SCAN gives BiAg₂Ni₆Sb (space group Pmm2) a density of states N(E) averaged over approximately EF ± 0.2 eV of 0.724 states/eV per atom.

PBE predicts that SrCdSi3 (space group I4mm) has an average volume per atom of 21.6 Å^3/atom.

PBE gives NiCoFe₂ (space group Amm2) an average volume per atom of 11.4 Å^3/atom.

GFN1-xTB (tight binding) predicts that a 2D slab of MoWSe₄ (strained -2% along both in-plane axes) has a lowest zone-centre optic mode frequency (negative when imaginary) of 92.42 cm-1.

r2SCAN+rVV10 gives TiSSe (space group P63mc) (remark: doubtful) a density of states N(E) averaged over approximately EF ± 0.2 eV of 0.137 states/eV per atom.

LAK predicts that TaTiN2 (space group P-6) (remark: doubtful: it includes the strain energy of another functional's geometry) has a ΔHf of -1.41 eV atom⁻¹.

MACE-MPA-0 (machine-learned potential) gives GaBiLi₂O₄ (space group P3̄m1) (remark: without LO-TO splitting) a top zone-centre optical mode of 833 cm-1.

PET-OMat-S (machine-learned potential) gives SiGe (space group P3m1) a GH of 51.30 GPa, a Hill Young's modulus EH of 124.1 GPa, a single-crystal elastic constant C11 of 144.1 GPa, a single-crystal elastic constant C12 of 42.66 GPa, a single-crystal elastic constant C13 of 24.82 GPa and a single-crystal elastic constant C33 of 167.1 GPa.